| Compound | Space group | Case | Theory | Remark | Result |
|---|---|---|---|---|---|
| Ni5Al3 | Cmmm | 0.2 at.% excess Ni, with the a axis shorter than b | RPBE + dilute-defect thermodynamics | the same calculation in r2SCAN missed its lab check on diffusion in compounds | Q_eff for Al vacancy-mediated diffusion, ∥ b, 300 °C (E_f + Em) 3.01 eV; Q_eff for Ni vacancy-mediated diffusion, ∥ b, 300 °C (E_f + Em) 2.29 eV; apparent activation energy for b-axis diffusion at 300 °C, Ni interstitial mechanism, formation plus migration 3.60 eV |
| Al5W | P6322 | 0.2 at.% excess Al | r²SCAN + dilute-defect thermodynamics | this method missed its lab check on diffusion in compounds | effective diffusion activation energy, Al vacancy mechanism, c direction, 300 °C, including vacancy formation and migration 2.57 eV; total effective activation energy Qc for diffusion parallel to the c axis by the Al antisite/vacancy defect pair at 300 °C, sum of formation and migration terms 5.24 eV; effective activation energy of Al interstitial diffusion along the c axis at 300 °C (formation + migration) 4.69 eV |
| Al₃Ta | No. 139 | off-stoichiometric, +0.2 at.% Al, Strukturbericht D0_22 | RPBE + dilute-defect thermodynamics | the same calculation in r2SCAN missed its lab check on diffusion in compounds | effective diffusion activation energy, Al vacancy mechanism, c direction, 300 °C, including vacancy formation and migration 2.94 eV; total effective activation energy Qc for diffusion parallel to the c axis by the Al antisite/vacancy defect pair at 300 °C, sum of formation and migration terms 5.56 eV; total effective activation energy Qc for diffusion parallel to the c axis by the Ta antisite/vacancy defect pair at 300 °C, sum of formation and migration terms 5.88 eV; effective activation energy of Al interstitial diffusion along the c axis at 300 °C (formation + migration) 5.13 eV; effective activation energy of Ta interstitial diffusion along the c axis at 300 °C (formation + migration) 8.27 eV |
| Cu2Al3 | P-3m1 | 0.2 at.% excess Cu | PBEsol + dilute-defect thermodynamics | the same calculation in r2SCAN missed its lab check on diffusion in compounds | Q_eff(V_Al, ⟂ c, 300 °C) = E_f + Em 1.15 eV; effective activation energy for Al interstitial-mediated diffusion in the basal plane at 300 °C (formation + migration) 1.87 eV; effective activation energy for Cu interstitial-mediated diffusion in the basal plane at 300 °C (formation + migration) 1.50 eV |
| Al₂Ti | No. 65 | off-stoichiometric with 0.2 at% extra Ti, axes chosen so that a < b | RPBE + dilute-defect thermodynamics | the same calculation in r2SCAN missed its lab check on diffusion in compounds | effective diffusion activation energy, Al vacancy mechanism, c direction, 300 °C, including vacancy formation and migration 2.21 eV; total effective activation energy Qc for diffusion parallel to the c axis by the Al antisite/vacancy defect pair at 300 °C, sum of formation and migration terms 6.69 eV; total effective activation energy Qc for diffusion parallel to the c axis by the Ti antisite/vacancy defect pair at 300 °C, sum of formation and migration terms 2.36 eV; effective activation energy of Al interstitial diffusion along the c axis at 300 °C (formation + migration) 4.01 eV |
| Al₅Mo | No. 167 | 0.2 atomic percent excess aluminum | r²SCAN + dilute-defect thermodynamics | this method missed its lab check on diffusion in compounds | Q_eff(V_Al, ⟂ c, 300 °C) = E_f + Em 1.60 eV; total effective activation energy Q for diffusion perpendicular to the c axis by the Mo antisite/vacancy defect pair at 300 °C, sum of formation and migration terms 6.07 eV; effective activation energy for Al interstitial-mediated diffusion in the basal plane at 300 °C (formation + migration) 4.78 eV |
| Re₂Al | No. 139 | 0.2 atomic percent excess rhenium | PBEsol + dilute-defect thermodynamics | the same calculation in r2SCAN missed its lab check on diffusion in compounds | Q_eff(V_Al, ⟂ c, 300 °C) = E_f + Em 5.18 eV; total effective activation energy Q for diffusion perpendicular to the c axis by the Al antisite/vacancy defect pair at 300 °C, sum of formation and migration terms 7.41 eV; total effective activation energy Q for diffusion perpendicular to the c axis by the Re antisite/vacancy defect pair at 300 °C, sum of formation and migration terms 5.12 eV |
| Os₂Al₃ | No. 139 | 0.2 atomic percent excess aluminum | RPBE + dilute-defect thermodynamics | the same calculation in r2SCAN missed its lab check on diffusion in compounds; uses lower magnetic states in which it wasn't relaxed | effective diffusion activation energy, Al vacancy mechanism, c direction, 300 °C, including vacancy formation and migration 4.63 eV |
| Al₃Zr | No. 139 | tetragonal D0_23, Al excess of 0.2 at.% | r²SCAN + dilute-defect thermodynamics | this method missed its lab check on diffusion in compounds | effective diffusion activation energy, Al vacancy mechanism, c direction, 300 °C, including vacancy formation and migration 3.28 eV |
| AuAl₂ | No. 225 | 0.2 atomic percent excess aluminum | PBEsol + dilute-defect thermodynamics | the same calculation in r2SCAN missed its lab check on diffusion in compounds | Ea,eff(V_Al, 300 °C), formation plus migration 3.04 eV; Ea,eff(V_Au, 300 °C), formation plus migration 2.91 eV; Ea = E_f + Em for diffusion mediated by Al antisite-vacancy pairs at 300 °C, effective value 2.48 eV; Ea = E_f + Em for diffusion mediated by Au antisite-vacancy pairs at 300 °C, effective value 5.54 eV; total effective activation energy Q for diffusion by Al_i at 300 °C, sum of interstitial formation and migration terms 1.94 eV; total effective activation energy Q for diffusion by Au_i at 300 °C, sum of interstitial formation and migration terms 3.50 eV |
| CuAl₂ | No. 140 | 0.2 atomic percent excess aluminum | r²SCAN + dilute-defect thermodynamics | this method missed its lab check on diffusion in compounds | Q_eff(V_Al, ⟂ c, 300 °C) = E_f + Em 2.02 eV; Q_eff(V_Cu, ⟂ c, 300 °C) = E_f + Em 1.78 eV; total effective activation energy Q for diffusion perpendicular to the c axis by the Al antisite/vacancy defect pair at 300 °C, sum of formation and migration terms 1.87 eV; effective activation energy for Al interstitial-mediated diffusion in the basal plane at 300 °C (formation + migration) 2.17 eV; effective activation energy for Cu interstitial-mediated diffusion in the basal plane at 300 °C (formation + migration) 3.03 eV |
| PdAl | No. 198 | 0.2 atomic percent excess aluminum | PBEsol + dilute-defect thermodynamics | the same calculation in r2SCAN missed its lab check on diffusion in compounds | Ea,eff(V_Al, 300 °C), formation plus migration 3.77 eV; Ea,eff(V_Pd, 300 °C), formation plus migration 2.89 eV; Ea = E_f + Em for diffusion mediated by Al antisite-vacancy pairs at 300 °C, effective value 2.93 eV; Ea = E_f + Em for diffusion mediated by Pd antisite-vacancy pairs at 300 °C, effective value 6.83 eV; effective activation energy for divacancy-mediated diffusion at 300 °C (formation + migration) 4.17 eV; total effective activation energy Q for diffusion by Al_i at 300 °C, sum of interstitial formation and migration terms 3.16 eV |
| Al₃Ti | No. 139 | off-stoichiometric, +0.2 at.% Al, Strukturbericht D0_22 | r²SCAN + dilute-defect thermodynamics | this method missed its lab check on diffusion in compounds | effective diffusion activation energy, Al vacancy mechanism, c direction, 300 °C, including vacancy formation and migration 4.05 eV; total effective activation energy Qc for diffusion parallel to the c axis by the Al antisite/vacancy defect pair at 300 °C, sum of formation and migration terms 4.79 eV; effective activation energy of Al interstitial diffusion along the c axis at 300 °C (formation + migration) 3.55 eV; effective activation energy of Ti interstitial diffusion along the c axis at 300 °C (formation + migration) 6.64 eV |
| Al₃Sc | No. 221 | 0.2 atomic percent excess aluminum | r²SCAN + dilute-defect thermodynamics | this method missed its lab check on diffusion in compounds | Ea,eff(V_Al, 300 °C), formation plus migration 2.74 eV; Ea = E_f + Em for diffusion mediated by Al antisite-vacancy pairs at 300 °C, effective value 3.70 eV; Ea = E_f + Em for diffusion mediated by Sc antisite-vacancy pairs at 300 °C, effective value 6.27 eV; total effective activation energy Q for diffusion by Sc_i at 300 °C, sum of interstitial formation and migration terms 6.34 eV |
| Cu₃Al | No. 59 | off-stoichiometric with 0.2 at% extra Cu, axes chosen so that a < b | RPBE + dilute-defect thermodynamics | the same calculation in r2SCAN missed its lab check on diffusion in compounds | Q_eff for Al vacancy-mediated diffusion, ∥ b, 300 °C (E_f + Em) 1.93 eV; Q_eff for Cu vacancy-mediated diffusion, ∥ b, 300 °C (E_f + Em) 1.65 eV; total effective activation energy Qb for diffusion parallel to the b axis by the Cu antisite/vacancy defect pair at 300 °C, sum of formation and migration terms 1.82 eV; apparent activation energy for b-axis diffusion at 300 °C, Cu interstitial mechanism, formation plus migration 2.82 eV |
| Al₃V | No. 139 | off-stoichiometric, +0.2 at.% Al, Strukturbericht D0_22 | PBEsol + dilute-defect thermodynamics | the same calculation in r2SCAN missed its lab check on diffusion in compounds | Q_eff(V_Al, ⟂ c, 300 °C) = E_f + Em 2.91 eV; total effective activation energy (vacancy formation plus migration) for diffusion perpendicular to the c axis by V vacancies at 300 °C 3.70 eV; total effective activation energy Q for diffusion perpendicular to the c axis by the V antisite/vacancy defect pair at 300 °C, sum of formation and migration terms 5.99 eV; effective activation energy for Al interstitial-mediated diffusion in the basal plane at 300 °C (formation + migration) 5.34 eV |
| Zr₄Al₃ | No. 191 | 0.2 atomic percent excess aluminum | r²SCAN + dilute-defect thermodynamics | this method missed its lab check on diffusion in compounds | Q_eff(V_Al, ⟂ c, 300 °C) = E_f + Em 4.21 eV |
| Al₃Y | No. 194 | 0.2 atomic percent excess aluminum | PBEsol + dilute-defect thermodynamics | the same calculation in r2SCAN missed its lab check on diffusion in compounds | effective diffusion activation energy, Al vacancy mechanism, c direction, 300 °C, including vacancy formation and migration 2.83 eV; total effective activation energy Qc for diffusion parallel to the c axis by the Al antisite/vacancy defect pair at 300 °C, sum of formation and migration terms 3.47 eV; total effective activation energy Qc for diffusion parallel to the c axis by the Y antisite/vacancy defect pair at 300 °C, sum of formation and migration terms 6.54 eV; effective activation energy of Al interstitial diffusion along the c axis at 300 °C (formation + migration) 3.14 eV |
| HfAl | Cmcm | 0.2 at.% excess Al | RPBE + dilute-defect thermodynamics | the same calculation in r2SCAN missed its lab check on diffusion in compounds | total effective barrier to diffusion via V_Al in the a direction at 300 °C, formation and migration included 4.19 eV; total effective barrier to diffusion via V_Hf in the a direction at 300 °C, formation and migration included 3.73 eV; Q_eff ∥ a (300 °C, Hf antisite-vacancy pair, formation + migration) 6.02 eV; effective activation energy for Al interstitial-mediated diffusion along the a axis at 300 °C (formation + migration) 2.70 eV; effective activation energy for Hf interstitial-mediated diffusion along the a axis at 300 °C (formation + migration) 5.78 eV |
| NiAl | No. 221 | 0.2 atomic percent excess aluminum | RPBE + dilute-defect thermodynamics | the same calculation in r2SCAN missed its lab check on diffusion in compounds | Ea,eff(V_Al, 300 °C), formation plus migration 3.46 eV; Ea,eff(V_Ni, 300 °C), formation plus migration 2.42 eV; Ea = E_f + Em for diffusion mediated by Al antisite-vacancy pairs at 300 °C, effective value 2.78 eV; Ea = E_f + Em for diffusion mediated by Ni antisite-vacancy pairs at 300 °C, effective value 5.27 eV; total effective activation energy Q for diffusion by Ni_i at 300 °C, sum of interstitial formation and migration terms 4.41 eV |
| Al₂Y | No. 227 | 0.2 atomic percent excess aluminum | RPBE + dilute-defect thermodynamics | the same calculation in r2SCAN missed its lab check on diffusion in compounds | Ea,eff(V_Al, 300 °C), formation plus migration 2.85 eV; Ea,eff(V_Y, 300 °C), formation plus migration 1.10 eV; Ea = E_f + Em for diffusion mediated by Al antisite-vacancy pairs at 300 °C, effective value 1.96 eV; Ea = E_f + Em for diffusion mediated by Y antisite-vacancy pairs at 300 °C, effective value 6.24 eV; effective activation energy for divacancy-mediated diffusion at 300 °C (formation + migration) 3.12 eV; total effective activation energy Q for diffusion by Al_i at 300 °C, sum of interstitial formation and migration terms 3.25 eV |
| Al₂Sc | No. 227 | 0.2 atomic percent excess scandium | RPBE + dilute-defect thermodynamics | the same calculation in r2SCAN missed its lab check on diffusion in compounds | Ea,eff(V_Al, 300 °C), formation plus migration 1.42 eV; Ea,eff(V_Sc, 300 °C), formation plus migration 3.58 eV; Ea = E_f + Em for diffusion mediated by Al antisite-vacancy pairs at 300 °C, effective value 6.60 eV; Ea = E_f + Em for diffusion mediated by Sc antisite-vacancy pairs at 300 °C, effective value 1.45 eV; effective activation energy for divacancy-mediated diffusion at 300 °C (formation + migration) 4.24 eV |
| CuAl | No. 12 | 0.2 at.% Cu-rich, unit cell with β = 125° | r²SCAN + dilute-defect thermodynamics | this method missed its lab check on diffusion in compounds | Q_eff for Al vacancy-mediated diffusion, ∥ b, 300 °C (E_f + Em) 1.54 eV; Q_eff for Cu vacancy-mediated diffusion, ∥ b, 300 °C (E_f + Em) 2.09 eV; apparent activation energy for b-axis diffusion at 300 °C, Al interstitial mechanism, formation plus migration 2.05 eV; apparent activation energy for b-axis diffusion at 300 °C, Cu interstitial mechanism, formation plus migration 1.66 eV |
| Pt2Al3 | P-3m1 | 0.2 at.% excess Pt | r²SCAN + dilute-defect thermodynamics | this method missed its lab check on diffusion in compounds | effective diffusion activation energy, Al vacancy mechanism, c direction, 300 °C, including vacancy formation and migration 2.03 eV; effective activation energy of Al interstitial diffusion along the c axis at 300 °C (formation + migration) 3.16 eV |
| Al₃Ni | No. 62 | 0.2 atomic percent excess nickel | RPBE + dilute-defect thermodynamics | the same calculation in r2SCAN missed its lab check on diffusion in compounds | total effective barrier to diffusion via V_Al in the a direction at 300 °C, formation and migration included 1.64 eV; effective activation energy for Al interstitial-mediated diffusion along the a axis at 300 °C (formation + migration) 2.73 eV; effective activation energy for Ni interstitial-mediated diffusion along the a axis at 300 °C (formation + migration) 1.60 eV |
| ScAl | No. 221 | 0.2 atomic percent excess scandium | r²SCAN + dilute-defect thermodynamics | this method missed its lab check on diffusion in compounds | Ea,eff(V_Al, 300 °C), formation plus migration 2.56 eV; Ea,eff(V_Sc, 300 °C), formation plus migration 2.71 eV; Ea = E_f + Em for diffusion mediated by Al antisite-vacancy pairs at 300 °C, effective value 4.47 eV; Ea = E_f + Em for diffusion mediated by Sc antisite-vacancy pairs at 300 °C, effective value 2.32 eV; effective activation energy for divacancy-mediated diffusion at 300 °C (formation + migration) 3.00 eV; total effective activation energy Q for diffusion by Al_i at 300 °C, sum of interstitial formation and migration terms 4.69 eV |
| AuAl | P21/m | 0.2 at.% excess Al, cell with β = 92° | r²SCAN + dilute-defect thermodynamics | this method missed its lab check on diffusion in compounds | effective activation energy at 300 °C of diffusion by the Al vacancy, formation plus migration (across (001)) 2.11 eV; effective activation energy at 300 °C of diffusion by the Au interstitial, formation plus migration (across (001)) 3.31 eV |